According to r²SCAN+rVV10, SrPr₂Sc₂O₇ (P2₁) has an electron effective mass of 1.77 m_e.

At the r²SCAN+rVV10 level, KAg2VO4 (I4/mcm) shows an electron effective mass of 2.81 m_e.

According to HSE06 with spin-orbit coupling where it matters, over all directions, SrCa₂CdO₄ (R3̄m) has an electron effective mass of 0.52 m_e.

At the r²SCAN, without spin-orbit coupling, over all directions level, barium metasilicate (BaSiO₃) (P6₃/mmc) shows an electron effective mass of 0.76 m_e.

According to r²SCAN+rVV10, Ba₆WH₆O₆ (R3̄) has an electron effective mass of 0.74 m_e.

At the r²SCAN+rVV10 level, Sn(SO₄)(SeO₄) (P3̄) shows an electron effective mass of 0.71 m_e.

According to r²SCAN+rVV10, without spin-orbit coupling, over all directions, sodium yttrium sulfide (NaYS₂) (R3̄m) has an electron effective mass of 0.55 m_e.

According to r²SCAN+rVV10, GaAsO4 (Cmcm) has an electron effective mass of 0.33 m_e.